formula, symmetry, theory, remark, mixing enthalpy with respect to P-1 OsP4 and P-1 RuP4 [meV atom⁻¹]
Ru2OsP12, No. 1, B3LYP, doubtful: it includes the strain energy of another functional's geometry, 0.659
RuOs2P12, No. 2, DFT (LDA), doubtful: it includes the strain energy of another functional's geometry, 1.079